First-principles data

r²SCAN+rVV10 shifted to the HSE06 gap predicts that C16H12Cl2O2S (space group P-1) has a long-wavelength index of refraction of 1.90, a high-frequency relative permittivity of 3.61, a real refractive index (589 nm) of 2.00, a Δn(λ → ∞) of 0.584, a birefringence (λ = 589 nm) of 0.748 and an Abbe number (νd) of 10.
r²SCAN+U+rVV10 shifted to the HSE06 gap gives TaVI6 (tantalum vanadium iodide) (space group P-31m) a long-wavelength index of refraction of 2.57, a high-frequency relative permittivity of 6.59, a real refractive index (589 nm) of 2.76, a Δn(λ → ∞) of 0.156, a birefringence (λ = 589 nm) of 0.428 and a direct absorption onset at α = 1 μm⁻¹ of 0.81 eV.
r²SCAN shifted to the HSE06 gap predicts that Li4CdO3 (lithium cadmium oxide) (space group R-3m) has a long-wavelength index of refraction of 1.81, a high-frequency relative permittivity of 3.27, a real refractive index (589 nm) of 1.84, a Δn(λ → ∞) of 0.023, a birefringence (λ = 589 nm) of 0.026 and an Abbe number (νd) of 32.
r²SCAN shifted to the HSE06 gap gives La3CrN5 (lanthanum chromium nitride) (space group I4/mcm) a long-wavelength index of refraction of 3.01, a high-frequency relative permittivity of 9.07, a real refractive index (589 nm) of 3.46, a Δn(λ → ∞) of 0.093, a birefringence (λ = 589 nm) of 0.239 and a direct absorption onset at α = 1 μm⁻¹ of 1.84 eV.
r²SCAN+rVV10 shifted to the HSE06 gap predicts that silver(II) trifluoromethanesulfonate (AgC2S2O6F6) (space group P-1) has a long-wavelength index of refraction of 1.74, a high-frequency relative permittivity of 3.02, a real refractive index (589 nm) of 2.21, a Δn(λ → ∞) of 0.369, a birefringence (λ = 589 nm) of 1.310 and a direct absorption onset at α = 1 μm⁻¹ of 2.23 eV.
r²SCAN+rVV10 shifted to the HSE06 gap predicts that LiBaPuSe3 (lithium barium plutonium selenide) (space group Cmcm) has a long-wavelength index of refraction of 2.34, a high-frequency relative permittivity of 5.50, a real refractive index (589 nm) of 2.50, a Δn(λ → ∞) of 0.116, a birefringence (λ = 589 nm) of 0.178 and a direct absorption onset at α = 1 μm⁻¹ of 2.31 eV.
r²SCAN+rVV10 shifted to the HSE06 gap predicts that Sr(H2S)(SH)2 (space group Pmc21) has a long-wavelength index of refraction of 1.91, a high-frequency relative permittivity of 3.63, a real refractive index (589 nm) of 1.95, a Δn(λ → ∞) of 0.126, a birefringence (λ = 589 nm) of 0.142 and an Abbe number (νd) of 26.
r²SCAN+rVV10 shifted to the HSE06 gap predicts that C12H20N2O (space group P21) has a long-wavelength index of refraction of 1.69, a high-frequency relative permittivity of 2.87, a real refractive index (589 nm) of 1.73, a Δn(λ → ∞) of 0.193, a birefringence (λ = 589 nm) of 0.225 and an Abbe number (νd) of 27.
r²SCAN+U shifted to the HSE06 gap predicts that Mg2Mn2Ta2O9 (magnesium manganese tantalum oxide) (space group P-3c1) has a long-wavelength index of refraction of 2.00, a high-frequency relative permittivity of 3.99, a real refractive index (589 nm) of 2.04, a Δn(λ → ∞) of 0.055, a birefringence (λ = 589 nm) of 0.060 and an Abbe number (νd) of 32.
r²SCAN shifted to the HSE06 gap predicts that Cs2BaOsO6 (cesium barium osmium oxide) (space group Fm-3m) has a long-wavelength index of refraction of 2.24, a high-frequency relative permittivity of 5.03, a real refractive index (589 nm) of 2.45, a direct absorption onset at α = 1 μm⁻¹ of 2.69 eV, a calculated blueshift of the absorption onset from the bandgap of 0.41 eV and a direct absorption onset at α = 10 μm⁻¹ of 3.05 eV.
r²SCAN shifted to the HSE06 gap gives NaLi2USe4 (sodium lithium uranium selenide) (space group I4/mmm) a long-wavelength index of refraction of 2.66, a high-frequency relative permittivity of 7.05, a real refractive index (589 nm) of 3.39, a Δn(λ → ∞) of 0.124, a birefringence (λ = 589 nm) of 0.522 and a direct absorption onset at α = 1 μm⁻¹ of 1.75 eV.
r²SCAN shifted to the HSE06 gap + SOC predicts that Bi2PoO4Se (space group P4/mmm) has a long-wavelength index of refraction of 3.30, a high-frequency relative permittivity of 10.9, a real refractive index (589 nm) of 4.04, a Δn(λ → ∞) of 0.270, a birefringence (λ = 589 nm) of 0.367 and a direct absorption onset at α = 1 μm⁻¹ of 1.66 eV.
r²SCAN shifted to the HSE06 gap gives strontium hexafluorozirconate (SrZrF6) (space group Cmme) a long-wavelength index of refraction of 1.53, a high-frequency relative permittivity of 2.34, a real refractive index (589 nm) of 1.54, a Δn(λ → ∞) of 0.020, a birefringence (λ = 589 nm) of 0.021 and an Abbe number (νd) of 85.
r²SCAN shifted to the HSE06 gap predicts that BaTi(PO4)2 (space group P-3m1) has a long-wavelength index of refraction of 1.79, a high-frequency relative permittivity of 3.20, a real refractive index (589 nm) of 1.83, a Δn(λ → ∞) of 0.006, a birefringence (λ = 589 nm) of 0.002 and an Abbe number (νd) of 24.
r²SCAN+rVV10 shifted to the HSE06 gap predicts that LiCl2 (lithium chloride) (space group P-1) has a long-wavelength index of refraction of 1.81, a high-frequency relative permittivity of 3.26, a real refractive index (589 nm) of 1.86, a Δn(λ → ∞) of 0.563, a birefringence (λ = 589 nm) of 0.655 and a direct absorption onset at α = 1 μm⁻¹ of 4.39 eV.
r²SCAN+rVV10 shifted to the HSE06 gap gives C16H19ClO2S (space group P-1) a long-wavelength index of refraction of 1.74, a high-frequency relative permittivity of 3.03, a real refractive index (589 nm) of 1.78, a Δn(λ → ∞) of 0.271, a birefringence (λ = 589 nm) of 0.312 and an Abbe number (νd) of 26.